First-principles data

compound  space group  case  method  remark  result
(-111)-oriented monoclinic HfO2 after surface hydroxylation (2.3 × 10¹⁴ terminal and 2.3 × 10¹⁴ bridging OH groups/cm²)  -  Mo atom (in Cl3MoO; bonded to O and 3 Cl, and to 2 O of the surface) of the adsorbed product of the step O-H* + MoOCl4 → O-MoOCl3* + HCl, coverage 0.76 per nm²  PBEsol ΔSCF on r²SCAN+rVV10 geometries  its lab check passed, but had no case like this; its calibration, in a metal, may not carry over; the product may have lower forms; less sure, as electrons probably drifted into a level that the hole pulls down; functionals disagree widely; less sure for a transition metal in a compound  Mo 3d5/2 binding energy (referenced to the vacuum level of the adsorbate-free surface, calibrated to one measured line) 236.97 eV
(100)-oriented 180° domain boundary in polar orthorhombic ZrO2, space group Pca2_1  -  with the tetragonal pattern kept and the polar layers in register, at +1% biaxial strain across the polar axis  DFT-PBEsol  not checked against measurements  domain wall energy 170.7 mJ/m²; barrier for rigid one-step wall motion, O staying in its cation tetrahedron 84.0 mJ/m²; polarization step across the wall, oxygen staying in its cation tetrahedron 101.5 μC cm⁻²
orthorhombic Pca2_1 HfO2 doped with Sn on 3.12% of the cation sites, with uncompensated vacancies on 1.56% of the O sites  -  stress-free, one quasi-random Hf31SnO63 cell, uniform polarization reversal with oxygen crossing the cation planes, through Pbcm  DFT (LDA)  the same calculation in r2SCAN+rVV10 missed its lab check; real films switch at far lower fields  intrinsic coercive field for forward switching, from the steepest slope of the energy path 16.6 MV/cm; intrinsic coercive field from max. dE/dP along the path, backward switching 16.5 MV/cm
SiH3SiHSiH3 adsorbed on Ru/Si-terminated CsCl-type RuSi(110)  -  -  r²SCAN+rVV10//rev-vdW-DF2  the same calculation in rev-vdW-DF2 missed its lab check; a bond is so stretched that an adsorbate may be little more than its pieces; some starts fell apart, so it may be short-lived  formation energy relative to SiH4(g) and H2(g) -3.45 eV
the (110) twin boundary in C54 TiSi2  -  with a the shortest axis and c the longest  DFT-r2SCAN  not checked against measurements; a lower structure may exist  work of separation into two free surfaces 3.19 J/m²
N_O in amorphous In-Ga oxide (In:Ga = 3:1)  -  at an O site originally bonded to Ga at 1.81 Å, Ga at 1.99 Å, In at 2.10 Å  DD-PBE0  a learned potential made the glass; not checked against measurements, and a related check on crystals missed; a single hole may be bound too weakly; one site in one model  donor ionization energy (+1/0) 0.21 eV; (+1/0) thermodynamic transition level above the valence band edge 2.80 eV
tetragonal titanium aluminide (TiAl)  P4/mmm  O bound to the Ti vacancy, O next to 2 Al and 3 Ti  DFT-r2SCAN  run without spin, though r2SCAN would give the crystal moments  O Bader charge -1.63 e; Bader atomic volume of oxygen 12.6 Å³
asymmetric Σ3 [1-10] tilt boundary joining the (55-4) and (-1-18) planes of two body-centred cubic tantalum grains  -  -  DFT-r2SCAN  not checked against measurements  separation work with plain, relaxed crystal surfaces as the final state 5.09 J/m²; ideal brittle fracture energy of the perfect lattice on the GB planes 5.79 J/m²
gaseous SiEt2Cl  -  name: chlorodiethylsilicon  r²SCAN-D4//ωB97X-D3(BJ)  this method's mean absolute error is over its lab check's limit  EA (adiabatic) 1.41 eV
zincblende aluminum arsenide  -  Ga substituting for Al, neutral  PBEsol (partly with r²SCAN force constants) + T-matrix and Boltzmann transport  the same calculation in r2SCAN missed its lab check  300 K lattice thermal conductivity at a defect density of 1E17 cm-3 70.5 W m-1 K-1; lattice thermal conductivity (LTC) with 1 × 10^18 defects/cm^3 at room temperature 70.1 W m-1 K-1; lattice thermal conductivity (LTC) with 1 × 10^19 defects/cm^3 at room temperature 66.8 W m-1 K-1; lattice thermal conductivity at room temperature for a defect concentration of 1 × 10²⁰ cm⁻³ 49.2 W m-1 K-1; lattice thermal conductivity κL (300 K, 1e21 defects/cm³) 22.5 W m-1 K-1
process HF + GeH2F(GeH3) → GeH2F2 + GeH4 in the aqueous phase  -  undissociated molecules at 1 mol/L in pure water, no explicit solvent  DLPNO-CCSD(T)/CBS//B3LYP-D4 plus ωB97M-V/SMD solvation  checked against only a few measurements; the continuum hydrates HF too weakly  ΔG of reaction (25 °C) -32.7 kJ mol⁻¹
the reaction SiH3Br* → SiH2Br* + H* on Mo(110)  -  -  r²SCAN+rVV10//rev-vdW-DF2  the same calculation in rev-vdW-DF2 missed its lab check; it probably has a faster way to split; no saddle was found on the path  top of the proposed energy profile, referenced to the adsorbed reactant 0.00 eV; maximum energy along the proposed reaction path, relative to the gas-phase reactant -2.87 eV